## CuZnO2 in P-4m2
DFT (PBE) results
energy of formation: -0.9 eV per atom

## Ta2WMoS8 in Pmm2
PBE+D3(BJ) results
energy of formation: -1.1 eV per atom

## MoWSe$_4$ in P$\bar{3}$m1
DFT-LDA results
mean electron mass: 0.57 electron masses

## SnTiCs$_4$Cl$_{12}$ in P4/mmm
PET-MAD-S 1.6 (machine-learned potential) results
elastic constant C44: 8.49 GPa

## SnHfLaKO$_6$ in P4mm, biaxial ε$_∥$ = +3.6%, (001) plane
DFT (PBEsol) results
energy relative to the unstrained cell: 32.47 meV/atom
mean in-plane stress, positive in tension: 10.38 GPa

## HgCd$_4$Se$_5$ in I$\bar{4}$
Stillinger-Weber (force field) results
elastic constant C44: 32.96 GPa

## β-Sn$_3$N$_4$, P63/m symmetry prior to optimization
RPBE results
remark: doubtful: it includes the strain energy of another functional's geometry
energy of formation: 0.5 eV per atom

## Cr$_2$O$_3$ in R$\bar{3}$c, biaxial ε$_∥$ = -0.5%, (0001) plane
DFT (PBEsol) results
largest spin moment on one atom: 2.418 μB
energy relative to the unstrained cell: 0.426 meV/atom
mean in-plane stress, positive in tension: -1.192 GPa
measured: unstrained Cr2O3 (R-3c): ordered moment 2.8 μB (for Cr, 4.2 K)

## Cu$_2$AgGe in F$\bar{4}$3m, at a pressure of 6 GPa
rSCAN results
calculated band gap: 0.0 eV

## MnSb$_2$Se$_4$ in C2/m, ↑↓↑↓ spin stacking of (001) planes
optB88-vdW results
net moment: 0.0 μB per atom

## CoMnTe$_2$S$_2$ in Pm, biaxial ε$_∥$ = +1.2%, (001) plane
DFT (PBE) results
remark: doubtful
density of states within about 0.2 eV of the Fermi level: 0.676 states/eV per atom
spin polarisation near the Fermi level: 20.07 %
largest spin moment on one atom: 2.447 μB
energy relative to the unstrained cell: 2.169 meV/atom
mean in-plane stress, positive in tension: 1.535 GPa

## Nb$_2$CaO$_6$ in Fm$\bar{3}$m
DFT (PBE) results
energy of formation: -2.8 eV per atom
measured: Nb2CaO6 (Pbcn): formation enthalpy -2675.2 kJ/mol (298 K)